| Crystal | Symmetry | Case | Functional | Density of states at the Fermi level [states/(eV atom)] |
|---|---|---|---|---|
| tantalum monocarbide (TaC) | #225 | freestanding 1.34 nm thick membrane with (100) surface orientation, made, 6-layer slab | RPBE on rescaled r²SCAN geometries | 0.273 |